Simulation summary

- PdCuSn4 intermetallic (space group Fmmm): r2SCAN near-Fermi-level density of states (DOS, window half-width ≈ 0.4 eV) 0.395 states/eV per atom
- NbWCr2 intermetallic (space group P4/mmm), Hf_W defect, 1-in-8 replacement: r2SCAN+SOC near-Fermi-level density of states (DOS, window half-width ≈ 0.4 eV) 0.701 states/eV per atom